hybrid DFT (HSE06) gives tetragonal Rb3AuCl2 (I4/mmm, tetragonal) a crystal density of 3.659 g/cm^3, an average distance from each atom to its closest neighbor of 3.335 Å, a cell length a of 4.823 Å, a lattice constant c of 20.45 Å and a mean distance between the chlorine site and the 6 closest atoms of 3.394 Å.
hybrid DFT (HSE06) gives NaYSeTe (I212121) (+0.8% biaxial strain in the (001) plane) a theoretical minimum direct band gap of 3.124 eV.
PET-OMAD-S (machine-learned potential) gives monoclinic ordered Si0.75Ge0.25O2 (C2, monoclinic) a mean atomic volume of 14.7 Å^3/atom.
vdW-DF3-opt2 predicts that NaGeSb (P63mc) has a ΔE_f of -0.19 eV per atom.
DFT (PBEsol) predicts that BaMg2Si2 (I4/mmm) has a density of states within about 0.2 eV of the Fermi energy of 0.306 states/eV per atom, an in-plane Drude plasma frequency of 2.557 eV, a direction-averaged ρλ of 41.40 10⁻¹⁶ Ω m² and a basal-plane ρλ of 41.60 10⁻¹⁶ Ω m².
HSEsol gives tetragonal LaFe2Ge2 (I4/mmm, tetragonal) (+1.6% strain applied along the [100] axis) (remark: without LO-TO splitting) a highest optical phonon frequency at Γ of 346 cm^-1.
DFT (PBEsol) gives hexagonal PdGaO2 (P6_3/mmc, hexagonal) a bulk modulus of 187 GPa.
hybrid DFT (HSE06) predicts that tetragonal Y2MoNbSi2 (P-4m2, tetragonal) has a theoretical bandgap of 0.00 eV.
DFT (PBEsol) gives tetragonal B3N2P (I-4m2, tetragonal) (+1.5% strain applied along the [100] axis) a mean atomic volume of 7.7 Å^3/atom.
DFT (PBEsol) gives trigonal HgAlSeI (P3m1, trigonal) (remark: doubtful: it relaxed to a cell whose proportions differ from the given one's by over 8%) a harmonic mean of the directional hole effective masses of 0.592 m_e, a G_Hill of 9.98 GPa, a Young's modulus (Voigt–Reuss–Hill average) of 25.21 GPa, an elastic stiffness c11 of 55.47 GPa and an elastic stiffness c12 of 16.02 GPa.
DFT (r2SCAN) predicts that tetragonal Ca2In (I4/mmm, tetragonal) has an electrical resistivity at 300 K of 27.0 μΩ cm.
DFT (r2SCAN) predicts that orthorhombic Ga2Al2PSb3 (Amm2, orthorhombic) has a lowest Γ-point phonon frequency excluding acoustic modes (imaginary reported as negative) of 48.50 cm^-1, an average κ_L at 300 K of 20.96 W/mK and a lattice thermal conductivity (κ_xx + κ_yy + κ_zz)/3 at 300 K with one isotope per element of 21.46 W/mK.